Computed values

CdAg₂SiS₄ (space group Pmn2₁, orthorhombic), neutral missing S atom (V_S), under S-rich growth conditions, 2a site at x = 0, y = 0.68, z = 0.31
functional: r2SCAN meta-GGA
formation energy before geometry optimization: 3.43 eV
change in net magnetic moment: 0.0 μ_B

Zr₃C₂S (space group P6₃/mmc, hexagonal), (0001) surface, top layer half a plane of S, then Zr
functional: r2SCAN meta-GGA
WF: 5.02 eV

LiScGeS3 (space group P21/m)
functional: r2SCAN+rVV10
layer thickness z_max − z_min from atomic coordinates: 9.08 Å
interlayer distance in the bulk crystal: 10.47 Å
minimum interatomic separation between neighbouring layers: 3.04 Å

Sr2V0.625Sn0.375O4 (space group I4/mmm), random alloy
functional: r2SCAN+U
average V–O bond length: 1.94 Å
average Sn–O bond length: 2.03 Å

Ta₂AgF₁₂ (space group P1̄, triclinic), (0 0 1) surface, top layer F, then F and TaF, from the bulk band edges
functional: r2SCAN+rVV10
ionization potential: 9.40 eV

SnFeRu₂ (space group Fm3̄m, cubic), (1 1 1) surface, top layer half a plane of Fe, then Ru
functional: r2SCAN meta-GGA
direction-averaged surface stress (tensile positive): 0.1 N/m

rutile titanium dioxide, oxygen divacancy (V_O–V_O)
functional: HSE06 hybrid DFT
remark: sensitive to the host's soft mode; v_O–v_O(+4) may not be converged
metastable trap level Et − Ev (4+/3+): 3.25 eV
metastable trap depth Ec − Et (4+/3+): 0.14 eV

CdMg₄S₅ (space group I4̄m2, tetragonal), (1110) surface, top layer CdMg4S5, then CdMg4S5, from the bulk band edges
functional: r2SCAN meta-GGA
E_vac − E_CBM: 3.34 eV

Be₃ZnO₄ (space group I4̄2m, tetragonal), (1 0 2) surface, top layer O, then ZnBe₃O₂, from the bulk band edges
functional: HSE06 hybrid DFT
E_vac − E_CBM: 1.24 eV

HfTi3O8 (space group P-1), Hf on Ti's site, site 2i at 0.22 0.28 0.72
functional: HSE06 hybrid DFT
trap level Et − Ev (2+/0): 0.39 eV
trap depth Ec − Et (2+/0): 3.67 eV

Ga2O3, Al migration by the interstitial mechanism, β-phase, charge +3
functional: RPA+ on r2SCAN's orbitals
remark: this method missed its lab check
migration energy barrier in the [0 0 1] direction: 0.74 eV

scheelite-type calcium molybdate (space group I4₁/a, tetragonal), Mn substitutional on Mo (Mn_Mo)
functional: HSE06 hybrid DFT
remark: further charges may be stable
trap level Et − Ev (+/0): 1.19 eV
trap depth Ec − Et (+/0): 3.87 eV
trap level Et − Ev (0/-): 2.18 eV
trap depth Ec − Et (0/-): 2.89 eV

delafossite CuYO₂ (space group R3̄m, rhombohedral), Dy substitutional on Y (Dy_Y), defect formation energy minimized over growth conditions
functional: r2SCAN with HSE06 band edges
formation energy ΔEf with the Fermi level at the center of the bandgap: 0.09 eV

VCrO₃ (space group R3̄c, rhombohedral), random alloy
functional: r2SCAN+U
average V–O bond length: 2.02 Å
average Cr–O bond length: 2.00 Å

3R-molybdenum sulfide selenide (space group R3m, rhombohedral), F substitutional on Se (F_Se), defect formation energy minimized over growth conditions
functional: r2SCAN+rVV10 with HSE06 band edges
defect formation energy of the +1 charge state for EF at the valence band edge: 0.70 eV
defect formation energy of the 0 charge state for EF at the valence band edge: 1.35 eV
defect formation energy of the -1 charge state for EF at the valence band edge: 2.53 eV

AlIn₃Sc₄ (space group P4/mmm, tetragonal), (1 0 0) surface, top layer half a plane of Sc, then In₃Al
functional: r2SCAN meta-GGA
WF: 3.49 eV